Simulation summary

At the rev-vdW-DF2 level, CH3Cl adsorbed on the (010) surface of NiSi with mixed Ni/Si termination (lattice parameters b < a < c) shows a d(Cl_ads–Ni_surf), shortest of 2.49 angstrom, a length of the C–H bond in the adsorbed state of 1.09 angstrom and a length of the C–Cl bond in the adsorbed state of 1.81 angstrom.